First-principles data

Calculations on a C atom (bonded to 3 H and N; one of 6 alike) of intact adsorbed HfCp(NMe2)3 on fluorinated (001)-oriented m-HfO<sub>2</sub> slab with 7.6 bridge-bonded F atoms per nm² (at a coverage of 0.95/nm²) with r²SCAN ΔSCF on r²SCAN+rVV10 geometries (remark: not checked against measurements; one of several forms of this termination; the surface is metastable, as it has a lower form) yield a shift in C 1s core-electron binding energy (CEBE) from C coordinated to 3 H and one N in an isolated HfCp(NMe2)3 molecule of -0.07 eV, an initial-state contribution to ΔE<sub>B</sub>(C 1s), referenced to the C site with one N and 3 H neighbors in Hf(C5H5)(NMe2)3(g) of 0.92 eV and a C 1s XPS shift, final-state part (ref. C bonded to 3 H and 1 N in HfCp(NMe2)3 gas) of -0.99 eV.
With DFT-r2SCAN, we obtain for an O atom (bonded to 1 In and 2 Ga; 3.46 Å from the defect) at an O vacancy holding one H (charge -1; as H on metal; the missing O was bonded to 2 Ga and 1 Zn; nearest metals Ga at 1.3 Å, Ga at 1.7 Å, Zn at 2.1 Å, Ga at 3.0 Å and Ga at 3.5 Å) in amorphous In-Ga-Zn oxide (In:Ga:Zn = 1:4:1) (remark: such values missed their lab check; a learned potential made the glass; metals trap two of the electrons, and in HSE06 such forms are almost never as stable as charge +1) a C_Q (e²qQ/h) of ¹⁷O of 5.27 MHz and an electric field gradient asymmetry parameter of 0.17.
Calculations on the band of the symmetric C-H stretch of CH3 bonded to Si (3 modes per cell) at the reacting site before the step O-SiMe3* + SiCl4 → O-SiCl3* + SiMe3Cl (earlier: SiMe3(NMe2) binds at O-H and loses NMe2 as HNMe2) on low-cristobalite SiO<sub>2</sub>(101) (single-silanol coverage: 4.9 nm⁻²) (A<sub>cell</sub> = 1.6 nm²) with DFT-PBEsol yield a bond length averaged over the stretching bonds of 1.104 Å.
With RPBE//rev-vdW-DF2, we obtain for incoming Al atom adsorbed on Mo(110) with 14.3 Al per nm² already on the surface (lateral cell area: 1.12 nm²) (remark: the same calculation in rev-vdW-DF2 missed its lab check on clean surfaces) a formation energy relative to Al(s) of 0.05 eV and a shift in adsorption energy vs. the clean surface (positive if weaker) of 0.41 eV.
With PBEsol on HSE06 geometries, we obtain for a defect pair of an interstitial fluorine atom and arsenic on the nitrogen site in hexagonal gallium nitride (0 charge state, S = 1/2, symmetry close to Cs) (remark: this charge is never the stable one) a summed spin population Σρ(As) of 0.33 electrons, a summed spin population Σρ(F) of 0.12 electrons, a summed spin population Σρ(Ga) of 0.20 electrons and a summed spin population Σρ(N) of 0.34 electrons.
Calculations on NH<sub>3</sub>* + Cl* -> NH<sub>2</sub>* + HCl* on Al/Ru-terminated RuAl (110) with RPBE//rev-vdW-DF2 (remark: not checked against measurements) yield an energy of reaction with all species adsorbed separately of 1.41 eV.
With DFT-r2SCAN, we obtain for ruthenium (Fm-3m) ((100) equi-biaxial tensile straining with free Poisson relaxation perpendicular to the plane) a biaxial elastic modulus M at small strain of 507 GPa.
Calculations on the gas-phase protolysis MoClF5 + HCl → MoCl2F4 + HF with PBE0-D3(BJ)//ωB97X-D3(BJ) (remark: the same calculation in ωB97M-V missed its lab check on transition metals' reaction enthalpies) yield a H(products) − H(reactants) at 298 K of 21.4 kJ mol⁻¹.
With PBEsol on r²SCAN geometries, we obtain for bismuth on the aluminum site in Mo<sub>3</sub>Al (Pm-3n) (chemical potentials bounded by the elemental phases or spontaneous vacancy formation, competing compounds not considered) (remark: not checked against measurements) a heat of solution of bulk bismuth at the Mo-rich limit of 1.76 eV and a heat of solution of bulk bismuth at the Al-rich limit of 2.71 eV.
Calculations on molybdenum on the indium site in bixbyite indium oxide (Ia-3) (charge +1, spin 1, on the In site with 6 O at a mean 2.19 Å, about C2 symmetry, nucleus: In with 6 O at 2.13 to 2.28 Å, 3.85 Å from the atom with the most spin, mean of 2 alike) with DD-PBE0 on HSE06 geometries (remark: rough, as it's sensitive to the k-mesh; the isotropic part lacks core polarization) yield a ¹¹⁵In isotropic hyperfine constant of 22.0 MHz and a ¹¹⁵In dipolar hyperfine coupling T (A∥ = A<sub>iso</sub> + 2T) of 0.97 MHz.
Calculations on CH3C(CH)(CH3)NH2 adsorbed on W(110) with RPBE//rev-vdW-DF2 (remark: the same calculation in rev-vdW-DF2 missed its lab check) yield a formation energy referenced to gas-phase CH<sub>4</sub>, NH<sub>3</sub> and H<sub>2</sub> of 3.16 eV.
Calculations on the band of the O-H stretch of hydrogen-bonded OH bonded to two Zn (one mode per cell) at the reacting site after the step O-H* + WF6 → O-WF5* + HF on amorphous InGaZnO<sub>4</sub> with 6.9 OH/nm² (A<sub>cell</sub> = 1.2 nm²) with DFT-PBEsol (remark: one small patch, and a learned potential made the glass; the product may have lower forms) yield a bond length averaged over the stretching bonds of 0.982 Å.
Calculations on an ordered monolayer of C6H6O (R-OH → RO* + H*, R = phenyl, H* on a surface anion) on clean wurtzite ZnO(10-10) slab (grafting density 2.98 molecules/nm², 1 per simulation cell) with rev-vdW-DF2 (remark: not checked against measurements) yield an average reaction energy per adsorbate (uncoated surface and gas as reference, negative = favourable) of -2.12 eV and an areal reaction energy ΔE/A (uncoated surface and gas as reference, ΔE < 0 favorable) of -6.3 eV/nm².
With HSE06+D3(BJ), we obtain for the H interstitial near the amorphous SiO<sub>2</sub>/monolayer MoS<sub>2</sub> interface (7.7 Å into the amorphous SiO2 from interface 2, bonded to 1 O at charge +1, bonded to 1 Si at charge -1, Fermi level at the VBM of monolayer MoS2, against H2 molecules) (remark: one site in one model; not checked against measurements) an E<sub>form</sub>(q = +1) of -0.51 eV, an E<sub>form</sub>(q = 0) of 2.19 eV and an E<sub>form</sub>(q = -1) of 3.57 eV.
With transition-state theory on r²SCAN-D4//PBE0-D3(BJ), we obtain for the gas-phase reaction TaMe5 + NH3 → TaMe4(NH2) + CH4 (remark: not checked against measurements; the barrier from the reactants' complex may be much higher) a log10(k′/s⁻¹), with k′ the pseudo-first-order rate constant at 100 Pa co-reactant and 200 °C of -1.8, a log10(k′/s⁻¹), with k′ the pseudo-first-order rate constant at 100 Pa co-reactant and 300 °C of -1.2 and a log10(k′/s⁻¹), with k′ the pseudo-first-order rate constant at 100 Pa co-reactant and 400 °C of -0.7.
With RPBE//rev-vdW-DF2, we obtain for SiH<sub>3</sub>CH<sub>3</sub> adsorbate on CoSi<sub>2</sub>(111) (Si termination) precovered with diisopropyl-diazabutadiene at 0.7 nm⁻² (1.49 nm² cell, iPr-dad: 1,4-diisopropyl-1,4-diazabutadiene) (remark: the same calculation in rev-vdW-DF2 missed its lab check on clean surfaces; the clean surface's cell may differ in width) a shift in adsorption energy vs. the clean surface (positive if weaker) of 0.02 eV.
With LAK on r²SCAN geometries, we obtain for an O atom (bonded to 3 In and 1 Ga at 1.89 to 2.33 Å) in non-crystalline In-Ga oxide of metal composition In:Ga = 3:1 (non-defective cell, melt-quench realization 7) (remark: such values missed their lab check; a learned potential made the glass) a C_Q (e²qQ/h) of ¹⁷O of -3.12 MHz.
With DFT-r2SCAN, we obtain for an interstitial iodine atom in nickel monosilicide (Pnma) (another low-energy site, I kicks out an Si and takes its site, I next to 5 Ni and 4 Si, one Si moved onto an Ni site, host Ni displaced off lattice sites, 0.26 Å from the nearest ideal Si site) (remark: not checked against measurements; the lowest interstitial has a host atom off its site, which may take a high barrier to reach; the small cell strains the interstitial, raising its energy) an energy above the r2SCAN most stable configuration, I neighboured by 5 Ni and 3 Si with one Si atom shifted from its own site to an Ni site and host Ni displaced, ZPE not included of 0.10 eV.
With PBEsol on r²SCAN geometries, we obtain for iron on the silicon site in molybdenum disilicide (I4/mmm) (remark: not checked against measurements; may not be converged with the cell's size) a Fe impurity formation energy, referenced to bulk Fe and bulk Si of 2.28 eV.
With DFT-r2SCAN, we obtain for substitutional O on the C site at a perfect 60° dislocation in carbon (Fd-3m) (Burgers vector 1/2⟨110⟩, line along ⟨110⟩, glide plane (111), core structure: glide set, with a 5/7 ring and its core atoms paired along the line, one defect per 10.1 Å of line) (remark: not checked against measurements) a charge transition level ε(+1/0) at the dislocation core, relative to the bulk VBM of 0.97 eV, a charge transition level ε(0/-1) at the dislocation core, relative to the bulk VBM of 2.78 eV, a +1/0 charge-state transition energy in the bulk crystal, away from the dislocation, referenced to the bulk valence band edge of 1.48 eV and a 0/-1 charge-state transition energy in the bulk crystal, away from the dislocation, referenced to the bulk valence band edge of 3.55 eV.
Calculations on S_ad on Al<sub>3</sub>Ta(110) (Al termination) (1.4 sulfur atoms per square nanometre, energetically most favourable site) with r²SCAN+rVV10 on rescaled rev-vdW-DF2 geometries (remark: the same calculation in rev-vdW-DF2 missed its lab check on pure metals) yield an adsorption energy of S relative to H<sub>2</sub>S(g) − H<sub>2</sub>(g) (negative = exothermic) of -1.93 eV.
Calculations on the ligand transfer F* + Ga(NMe2)3 → NMe2* + GaF(NMe2)2, which hands NMe2 to a top Ga atom (originally bonded to 5 F) on 5-coordinated surface site of GaF<sub>3</sub> (01-12) (A = 2.01 nm² per surface cell) with r²SCAN+rVV10 (remark: not checked against measurements; other bonds change too) yield a reaction energy from the separated reactants to the separated products of -0.47 eV and an E<sub>des</sub> of the gaseous product of 2.50 eV.
With LAK on r²SCAN geometries, we obtain for an O atom (bonded to 1 In, 2 Ga and 1 Zn; 3.19 Å from the defect) at interstitial H (charge -1; as H on metal; nearest metals Zn at 1.9 Å, In at 1.9 Å, Zn at 2.2 Å, Zn at 2.5 Å and Zn at 3.2 Å) in a-InGaZnO (In:Ga:Zn = 1:1:4) (remark: such values missed their lab check; a learned potential made the glass; usually not the lowest form at this charge; includes a lasting rearrangement of the glass) a C_Q (e²qQ/h) of ¹⁷O of 2.56 MHz.
With PBEsol on r²SCAN geometries, we obtain for sodium diffusion by exchange with a vacancy in silver (Fm-3m) (replacing silver, with a silver-site vacancy as its partner) (remark: the same calculation in r2SCAN missed its lab check on differences between solutes) an activation energy of diffusion with equilibrium vacancies of 1.55 eV and an activation energy of diffusion at a fixed vacancy concentration of 0.56 eV.